First-principles data

When perovskite SrSnO3 ((110) film at -2% biaxial strain, space group Pnma, pseudocubic axes a ≤ b, single domain at 0 K and fixed strain) is calculated with DFT-LDA (remark: not checked against measurements), the directionally averaged static relative permittivity ε$_r$ is 14.3, the static relative permittivity along the film normal is 15.4, the ε$_s$ along a is 14.5, the static permittivity in the b direction is 14.5 and the static ε$_r$ along c is 13.9.